RPBE on rescaled r²SCAN geometries predicts that the point defect Br_i in Ni3Si (trinickel silicide) [Pm-3m] (Br takes a site of Si and pushes that atom out, under 1 bar each of HBr and H2, if no compound forms) (remark: not checked against measurements; the small cell strains the interstitial, raising its energy) has a log10 of the solubility in Br atoms per host atom (100 °C) of -108.2, a log10 of the solubility in Br atoms per host atom (400 °C) of -61.8 and a log10 of the solubility in Br atoms per host atom (800 °C) of -40.2.
r²SCAN predicts that the point defect Br_i in AuAl2 (purple plague) [Fm-3m] (under 1 bar of Br2, if no compound forms) (remark: not checked against measurements; the lowest interstitial has a host atom off its site, which may take a high barrier to reach; in the undisturbed crystal it would dissolve less, bind to vacancies much more strongly and perhaps move faster) has a log10 of the solubility in Br atoms per host atom (100 °C) of -44.2, a log10 of the solubility in Br atoms per host atom (400 °C) of -26.2 and a log10 of the solubility in Br atoms per host atom (800 °C) of -17.8.
r²SCAN+rVV10 on rescaled r²SCAN geometries gives the point defect Br_i in TiSi2 (titanium disilicide) [Cmcm] (Br takes a site of Si and pushes that atom out, under 1 bar each of HBr and H2, if no compound forms) (remark: not checked against measurements; the lowest interstitial has a host atom off its site, which may take a high barrier to reach) a log10 of the solubility in Br atoms per host atom (100 °C) of -110.4, a log10 of the solubility in Br atoms per host atom (400 °C) of -63.5 and a log10 of the solubility in Br atoms per host atom (800 °C) of -41.6.
r²SCAN predicts that the point defect Br_i in Al3 Ni2 [P-3m1] (Br takes a site of Ni and pushes that atom out, under 1 bar each of HBr and H2, if no compound forms) (remark: not checked against measurements; the lowest interstitial has a host atom off its site, which may take a high barrier to reach) has a log10 of the solubility in Br atoms per host atom (100 °C) of -58.0, a log10 of the solubility in Br atoms per host atom (400 °C) of -34.2 and a log10 of the solubility in Br atoms per host atom (800 °C) of -23.1.
r²SCAN gives the point defect Br_i in VSi2 (vanadium disilicide) [P6_222] (Br takes a site of Si and pushes that atom out, under 1 bar of Br2, if no compound forms) (remark: not checked against measurements; the lowest interstitial has a host atom off its site, which may take a high barrier to reach; in the undisturbed crystal it would dissolve less, bind to vacancies much more strongly and perhaps move faster) a log10 of the solubility in Br atoms per host atom (100 °C) of -113.4, a log10 of the solubility in Br atoms per host atom (400 °C) of -65.0 and a log10 of the solubility in Br atoms per host atom (800 °C) of -42.4.
r²SCAN gives Br trapped at a vacancy in Pd [Fm-3m] (vacancies in equilibrium, under 1 bar each of HBr and H2, if no compound forms) (remark: not checked against measurements; run without spin, though r2SCAN would give the crystal moments) a log10 of the solubility in Br atoms per host atom (100 °C) of -27.1, a log10 of the solubility in Br atoms per host atom (400 °C) of -16.7 and a log10 of the solubility in Br atoms per host atom (800 °C) of -11.7.
r²SCAN+rVV10 on rescaled r²SCAN geometries predicts that the point defect Br_i in WC (tungsten carbide) [P-6m2] (Br takes a site of C and pushes that atom out, under 1 bar of Br2, if no compound forms) (remark: not checked against measurements; the small cell strains the interstitial, raising its energy) has a log10 of the solubility in Br atoms per host atom (100 °C) of -149.7, a log10 of the solubility in Br atoms per host atom (400 °C) of -85.1 and a log10 of the solubility in Br atoms per host atom (800 °C) of -55.1.
RPBE on rescaled r²SCAN geometries predicts that the point defect Br_i in HfN (hafnium nitride) [Fm-3m] (Br takes a site of N and pushes that atom out, under 1 bar each of HBr and H2, if no compound forms) (remark: not checked against measurements; the small cell strains the interstitial, raising its energy) has a log10 of the solubility in Br atoms per host atom (100 °C) of -146.1, a log10 of the solubility in Br atoms per host atom (400 °C) of -83.2 and a log10 of the solubility in Br atoms per host atom (800 °C) of -54.0.